## amorphous oxide with a metal composition of In:Ga:Zn = 3:1:2, O atom (neighbours Ga at 1.86 Å (which has 4 O), In at 2.11 Å (5 O), In at 2.22 Å (5 O); 3.56 Å from the defect) at an O vacancy holding one H (charge -1; as H on metal; the missing O was bonded to 4 In; nearest metals In at 1.9 Å, In at 2.0 Å, In at 2.3 Å, In at 2.3 Å and Ga at 3.5 Å)
DFT-r2SCAN results
remark: such values missed their lab check; a learned potential made the glass; metals trap two of the electrons, and in HSE06 such forms are almost never as stable as charge +1
quadrupole coupling C_Q of ¹⁷O: -3.08 MHz
field-gradient asymmetry η: 0.73

## reaction Ru(Me-amd)2(CO)2* + O* → Ru(Me-amd)2(CO)* + CO2* on Ru(10-15), Me-amd: N,N'-dimethylacetamidinate
RPBE//rev-vdW-DF2 results
remark: this method puts whole depositions too far uphill
reaction energy (each species adsorbed separately): -0.19 eV

## dissociative attachment process e + IrO2F → F⁻ + IrO2 in the gas phase
ωB97M-V//ωB97X-D3(BJ) results
remark: not checked against measurements
thermochemical threshold energy at 0 K: 0.61 eV

## intermetallic VZn3 (Pm-3m)
rev-vdW-DF2 results
shortest V-Zn distance: 2.689 Å
shortest Zn-Zn distance: 2.689 Å

## amorphous InGaZnO4 (cooled at 3 K/ps), O atom (bonded to 1 In, 1 Ga and 1 Zn; to 2 Ga and 1 Zn without the defect; 3.03 Å from the defect) at an O vacancy (charge 0; the missing O was bonded to 1 In, 1 Ga and 1 Zn; nearest metals In at 1.7 Å, Zn at 2.0 Å, Ga at 2.1 Å, Zn at 2.8 Å and Ga at 3.1 Å)
DFT-r2SCAN results
remark: such values missed their lab check; a learned potential made the glass; it may ionize in a larger cell
quadrupole coupling C_Q of ¹⁷O: 5.49 MHz
field-gradient asymmetry η: 0.38

## NbB2 (P6/mmm), Nb migration by the vacancy mechanism, self-diffusion
PBEsol on r2SCAN geometries results
remark: not checked against measurements; activation energies built on it missed their lab check
migration barrier (within the (001) plane): 6.27 eV
upper bound on the migration barrier (in all three dimensions): 8.75 eV

## the gas-phase dissociative electron attachment e⁻ + ZrCl2I → ZrCl2⁻ + I
B2GP-PLYP-D3(BJ)//ωB97X-D3(BJ) results
remark: not checked against measurements; includes a large, rough spin-orbit shift
thermochemical threshold energy at 0 K: 2.43 eV

## electron-induced dipolar dissociation of gaseous SiF(OH)2 into F⁻ and Si(OH)2⁺
r2SCAN-D4//ωB97X-D3(BJ) results
remark: not checked against measurements
thermochemical threshold energy at 0 K: 10.32 eV